Crystal	Symmetry	Functional	Remark	Energy of mixing from CoNiIn2 and CoNiAl2 in the P4/mmm structure [meV/atom]
Co2Ni2AlIn3	I4mm	RPBE	doubtful: it includes the strain energy of another functional's geometry	46.61